DFT results

r2SCAN meta-GGA gives HoCuAsO [P4/nmm] an absolute reflectance anisotropy between polarizations at 555 nm of 16 points.